Calculated properties

compound, symmetry, theory, result
cobalt thiogallate (CoGa₂S₄), "P3̄m1, No. 164", r2SCAN+rVV10, K0 47 GPa
Cd₄HgZnSe₆, "P3m1, No. 156", Stillinger-Weber (force field), Hill shear modulus 28.18 GPa; Young's modulus (Voigt–Reuss–Hill average) 72.29 GPa; stiffness matrix element C11 98.77 GPa; stiffness matrix element C12 38.10 GPa; stiffness matrix element C13 32.57 GPa; stiffness matrix element C33 94.99 GPa